First-principles data

Q: What does r²SCAN+rVV10 give for SiCl4 adsorbed on bare Al(111) (coverage 0.91 per nm², intact) (remark: this method missed its lab check; at best metastable, as a reacted form is lower in r2SCAN+rVV10)?
A: The adsorption energy (negative if bound) is -0.36 eV.

Q: What does RPBE give for the B2H6/C54-TiSi2(001) adsorption system with a bare substrate (adsorbed as the whole molecule, 0.64 per square nanometre) (remark: not checked against measurements; the thin slab distorts; the surface is metastable, as it has a lower form; at best metastable, as a reacted form is lower in r2SCAN+rVV10)?
A: The adsorption energy (negative if bound) is -0.13 eV.

Q: What does r²SCAN+rVV10//rev-vdW-DF2 give for Al(CH3CH(CH2)CH3)F2/Al3Ti(110) (Al-terminated) (remark: the same calculation in rev-vdW-DF2 missed its lab check)?
A: The adsorption energy (negative if bound) is -2.22 eV and the formation energy (against Al(s), CH4(g), HF(g) and H2(g)) is -2.06 eV.

Q: What does rev-vdW-DF2//r²SCAN+rVV10 give for B2H6 adsorbed on Si(110), with one H on each top Si atom (coverage 0.80 per nm², intact) (remark: not checked against measurements)?
A: The adsorption energy (negative if bound) is -0.20 eV.

Q: What does r²SCAN+rVV10//rev-vdW-DF2 give for AlH2Cl* on Al/Ni-terminated NiAl(110) (remark: the same calculation in rev-vdW-DF2 missed its lab check)?
A: The adsorption energy (negative if bound) is -2.38 eV and the formation energy (against Al(s), HCl(g) and H2(g)) is -2.48 eV.

Task: estimate the ωB97M-V//r²SCAN+rVV10 result for iPrOH adsorbed on a free monolayer of h-BN (adsorbed as the whole molecule, 0.74 per square nanometre) (remark: not checked against measurements).
Answer: adsorption energy (negative if bound) -0.35 eV

Task: estimate the RPBE-D3//r²SCAN+rVV10 result for atomic O adsorbed on fluorinated anatase TiO2(001), with 4.7 terminal F per nm² (at an adsorbate coverage of 0.78 per square nanometre) (remark: not checked against measurements; the real surface's reconstruction is left out).
Answer: adsorption energy (negative if bound) -1.86 eV and adsorption energy (against half a free O2 molecule) 1.04 eV

Task: estimate the rev-vdW-DF2 result for H2S adsorbed on Cu(100), with half a layer of Cl in fourfold hollows (c(2×2)) (coverage 0.99 per nm², intact) (remark: not checked against measurements).
Answer: adsorption energy (negative if bound) -0.15 eV